First-principles data

- cubic PdPtIn₂ (space group Fm3̄m): PBEsol min. optical phonon freq. at Γ (imag. as negative) 83.31 1/cm
- NbNiGe (space group I4/mmm): vdW-DF-cx (remark: doubtful: it includes the strain energy of another functional's geometry) formation energy -0.46 eV per atom
- AlB2-type TaB2 (space group P6/mmm): r2SCAN density 12.30 g/cm^3, nearest-neighbor distance averaged over all atoms 2.000 Å, a-axis length 3.089 Å, unit-cell parameter c 3.310 Å, mean interatomic distance between tantalum and its 12 nearest neighbouring atoms 2.433 Å; vs measured: density 12.6 g/cm³ (AlB2 type, X-ray), a = 3.088, c = 3.226 Å (hexagonal)
- orthorhombic SrMg₂Au (space group Cmcm): r2SCAN min. optical phonon freq. at Γ (imag. as negative) 53.21 1/cm
- Ti2HgCl4 (space group C2/m), at 2 GPa: HSE12s calculated electronic band gap 0.27 eV
- CoNi2Al3 (space group P-3m1): PBEsol volume per atom 11.6 Å³ per atom
- AlB4N5 (space group I-4), +3% biaxial strain in the (001) plane: r2SCAN volume per atom 7.0 Å³ per atom
- rhombohedral HfZrRh₂As₂ (space group R3m): PBEsol K0 165 GPa
- MoSi2-type Au₂Al (space group I4/mmm), biaxial ε∥ = +1%, (110) plane: PBEsol volume per atom 16.3 Å³ per atom
- orthorhombic TiN (space group Cmcm), in the MoN lattice: HSE06 calculated electronic band gap 0.00 eV; vs measured: unstrained TiN (rock-salt (B1), Fm-3m): band gap 0 eV (a metal, no gap)
- tetragonal GaAl₄As₂P₃ (space group I4̄m2): TPSS calculated minimum vertical band gap 1.452 eV
- Pb7Sn3 (space group C2/m): HSE06 formation energy 0.06 eV per atom